HSE06 (relaxed in HSE06) run on O-site N dopant in low-density a-InGaZnO4 (5.53 g/cc), parent site O, CN = 4: Ga (1.90 Å), In (2.25, 2.25, 2.32 Å) (remark: a learned potential made the glass; not checked against measurements, and a related check on crystals missed; one site in one model) finished: energy change on filling the oxygen vacancy from ½N2 (charge 0 before and -1 after, Fermi level at the conduction band edge, negative if favourable) = 1.86 eV, energy change on filling the oxygen vacancy from ½N2 (charge +2 before and -1 after, Fermi level at the conduction band edge, negative if favourable) = 1.10 eV
PBEsol ΔSCF on r2SCAN+rVV10 geometries run on dehydrated amorphous SiO2 surface exposing strained silicon atoms and bearing 1.4 free OH groups per square nanometer, surface Si atom (bonded to 4 O, and to N of the adsorbate; 1.5 Å below the adsorbate-free surface's top heavy atom) beside intact adsorbed benzotriazole, adsorbed at a surface density of 0.69 × 10¹⁴ per cm² (remark: its lab check passed, but had no case like this; one small patch, and a learned potential made the glass; the surface is metastable, as it has a lower form) finished: EB(Si 2p3/2) (adsorbate-free surface E_vac = 0, calibrated to one experimental line) = 108.96 eV, XPS chemical shift of Si 2p3/2 from the substrate component = 0.39 eV